{"compound": "monoclinic Al(OH)2I·2H2O", "space_group": "C2/c", "method": "r2SCAN+rVV10", "theoretical least direct gap slope with log volume [eV]": -1.41, "hydrostatic bulk modulus [GPa]": 20.4}
{"compound": "orthorhombic Sc11In9Ga4", "space_group": "Cmmm", "method": "DFT-r2SCAN", "energy of formation [eV/atom]": -0.55}
{"compound": "C8H30N4O24Sc2", "space_group": "P-1", "method": "DFT-HSE06", "theoretical band gap [eV]": 5.22}
{"compound": "C34H31NO2", "space_group": "P1", "method": "r2SCAN+rVV10", "mean Bader basin volume (C) [Å³]": 10.3, "mean Bader basin volume (H) [Å³]": 6.3, "mean Bader basin volume (O) [Å³]": 15.7, "mean Bader basin volume (N) [Å³]": 14.7}
{"compound": "trigonal CaYCu2Sn2", "space_group": "P-3m1", "method": "DFT-r2SCAN", "nearest neighbours (Cu–Sn) [Å]": 2.61, "nearest neighbours (Y–Cu) [Å]": 3.08, "nearest neighbours (Ca–Sn) [Å]": 3.31}
{"compound": "tetragonal Zr2Ru5AlSi2", "space_group": "P4/mbm", "method": "DFT-r2SCAN", "theoretical band gap [eV]": 0.00}
{"compound": "trigonal Ca3Pt9B2As", "space_group": "P-3m1", "method": "DFT-r2SCAN", "states at the Fermi level [per eV per atom]": 0.26}
{"compound": "triclinic Ca2TiWO6", "space_group": "P-1", "method": "r2SCAN+U", "sizes of spin moments (with spin-orbit coupling, W) [μB]": 0.81}